DFT results

cubic NaMn$_3$V$_4$O$_{12}$ [#204] by r²SCAN+U -> modulus of rigidity (G) 105 GPa, tensile modulus 271 GPa
orthorhombic Ba$_5$SrAuScHf$_2$Ti$_2$O$_{18}$ [#44] by r2SCAN -> density 7.18 g cm⁻³, ΔE vs. competing phases 19 meV/atom, cohesive energy 6.21 eV/atom
SrTcO3 [C2/m] by r2SCAN -> density 5.16 g cm⁻³, ΔE vs. competing phases 136 meV/atom, cohesive energy 5.61 eV/atom
triclinic YOsO$_4$ [#2] by HSE06 -> volume per atom 12.1 A^3/atom
monoclinic SiC$_2$F$_8$ [#5] by QSGW with the vertex -> vertex-corrected QSGW band gap 12.66 eV, minimum direct band gap from QSGW with vertex corrections 12.73 eV
MnSr3AsF5 [P4/nmm, #129] by r²SCAN+U -> magnetization M 0.00 Bohr magnetons per atom
monoclinic Ag$_5$AlS$_4$ [#7] by r²SCAN+rVV10 -> magnetization M 0.00 Bohr magnetons per atom
orthorhombic V$_2$Cr$_4$Ga$_3$N$_3$ [#63] by r2SCAN -> E$_{form}$ -0.61 eV/atom
P2S5 [P31m] by r²SCAN+rVV10 -> B$_0$ 17 GPa
monoclinic ZnSnO [#8] by r²SCAN+rVV10 -> volume per atom 17.3 A^3/atom
monoclinic Rb$_8$Cu$_3$Pd$_9$S$_{16}$ [#10] by r²SCAN+rVV10 -> B$_0$ 30 GPa
trigonal Mg$_3$W$_7$N$_{12}$ [#162] by PBEsol -> magnetization M 0.00 Bohr magnetons per atom